Calculated properties

short-circuited WN(0001)/Pca2_1-Hf0.5Zr0.5O2(001)/WN(0001) heterostructure with each electrode terminated by its N plane, single-domain ordered-alloy film of 8 cation layers, abrupt interfaces, NiAs-type WN coherently strained to the film, cubic fluorite as the polarization reference
functional: r2SCAN+rVV10
remark: this method missed its lab check; the electrode is strained by up to 7.2%; the relaxation didn't fully converge; an electrode reconstructed; includes any change in the interface's bonding
n-type SBH difference between polarization states (away from minus toward the electrode): -1.95 eV
eff. screening length: -0.109 Å

amorphous Ga2O3, Ga atom (bonded to 5 O; 3.93 Å from the defect) at interstitial H (charge -1; as a hydroxyl; nearest metals Ga at 2.5 Å, Ga at 2.5 Å, Ga at 2.7 Å, Ga at 3.2 Å and Ga at 3.2 Å)
functional: HSE06 on r2SCAN geometries
remark: such values missed their lab check; a learned potential made the glass; metals trap two of the electrons
C_Q(⁷¹Ga): 10.2 MHz

the reaction Ru(dmpd)2* → Ru(dmpd)* + dmpd* on Ru(0001) precovered with 7.5 NH per nm², 1.59 nm² cell, dmpd: 2,4-dimethylpentadienyl
functional: optB88-vdW//rev-vdW-DF2
remark: the same calculation in rev-vdW-DF2 missed its lab check on clean surfaces' barriers; the layer has a lower arrangement that the search missed; the saddle has no imaginary mode on a rigid slab; the saddle is mainly another motion than the bond's breaking
transition-state energy relative to the adsorbed reactant: 1.84 eV
transition-state energy referenced to the vapour-phase reactant: 1.38 eV

single Ir adatom on 1L-WS2
functional: rev-vdW-DF2
remark: the same calculation in r2SCAN+rVV10 missed its lab check on metal adatoms
energy of adsorption from the free atom (negative for stable adsorption): -3.090 eV